Computed values

monoclinic hafnium(IV) oxide, Fe interstitial defect (Fe_i), M_tot = 4 μ_B at q = +2, M_tot = 3 μ_B at q = +1
functional: hybrid DFT (HSE06)
remark: such barriers missed their lab check, and real ones can be far lower
classical capture barrier from the configuration-coordinate curves (electron capture at charge +2): 0.53 eV
Marcus capture barrier (electron capture at charge +2): 0.47 eV